Computed values

crystal; space group; case; theory; ionization energy [eV]
rhombohedral MgMnO2; R-3m; (10-14) surface; r2SCAN+U; 3.94
monoclinic Rb2CeS3; C2/m; (10-1) surface; r2SCAN+rVV10; 4.77
monoclinic BaB2O4; C2/c; (001) surface; r2SCAN+rVV10; 5.50
Li3AlO3; C2221; (110) surface; DFT-r2SCAN; 4.57
monoclinic Mn5O8; C2/m; (100) surface; DFT-r2SCAN; 4.36
monoclinic Al2Si2O7; P21/c; (10-1) surface; DFT-r2SCAN; 7.90
LiGaO2; I41/amd; (100) surface; r2SCAN+rVV10; 6.06
GaAl3Te6; P21; (001) surface; r2SCAN+rVV10; 5.13